Simulation summary

Q: What does HSE06 ΔSCF on r2SCAN+rVV10 geometries give for a C atom (in C5H13OSi; bonded to 3 H and C; one of 2 alike) of the adsorbed product of the step O-SiMe2(NMe2)* + iPrOH → O-SiMe2(OiPr)* + HNMe2 (earlier: SiMe2(NMe2)2 binds at O-H and loses NMe2 as HNMe2) on SiO2(101) (α-cristobalite, single SiOH: 4.9 nm⁻²) (at a coverage of 0.61/nm²) (remark: not checked against measurements; the product may have lower forms)?
A: The core-level C 1s binding-energy shift (relative to C bonded to 3 H and C in gaseous iPrOH) is -0.03 eV.